Computed values

DFT-r2SCAN gives Cr2ThB6 (Immm, #71) a shear modulus of 222.4 GPa and an elastic modulus of 517 GPa.

DFT-r2SCAN predicts that double perovskite NbScBa2O6 has a shear modulus of 101 GPa and an elastic modulus of 250 GPa.

DFT-r2SCAN predicts that Na2Sn2O5 (Cmcm) has a shear modulus of 43 GPa and an elastic modulus of 113 GPa.

DFT-r2SCAN gives V3CAs (Cmcm, #63) a shear modulus of 86 GPa and an elastic modulus of 225 GPa.